Simulation summary

When Si3Ge [P3m1] is calculated with PET-OMAD-S (machine-learned potential), the energy of mixing from Si and Ge in the P63/mmc structure is 7.669 meV/atom.
We ran PBEsol on Si7Ge [No. 8] and found that its energy of mixing from Si and Ge in the P63/mmc structure is 4.264 meV/atom.